First-principles data

- Mo₃Te₅Se, 2D slab: PBEsol (remark: doubtful: it includes the strain energy of another functional's geometry) mixing energy relative to isostructural MoTe₂ and MoSe₂ sheets 6.565 meV atom⁻¹
- Mo₃Te₂Se₄, 2D slab: PBE (remark: doubtful: it includes the strain energy of another functional's geometry) mixing energy relative to isostructural MoTe₂ and MoSe₂ sheets 7.066 meV atom⁻¹